First-principles data

At the r2SCAN molecular dynamics level, the recoil ejection of SiBr from the surface of (100) silicon substrate, originally bare with buckled dimers in a p(2×2) pattern, that has taken up 0.8 × 10¹⁴ HBr/cm² (SiBr group with 3 Si–Si bonds to the solid and its Si at 2.09 Å below the outermost atom, launched as a whole with 17.86 eV along the outward normal, 1.18 nm² surface cell, T = 0 K, single trajectory) shows a restoring force on the SiBr group at t = 9.28 fs of 3.34 eV/Å, a restoring force on the SiBr group at t = 18.97 fs of 4.47 eV/Å, a restoring force on the SiBr group at t = 28.92 fs of 3.26 eV/Å, a restoring force on the SiBr group at t = 39.22 fs of 2.15 eV/Å, a restoring force on the SiBr group at t = 51.72 fs of 1.87 eV/Å and a restoring force on the SiBr group at t = 62.96 fs of 1.88 eV/Å.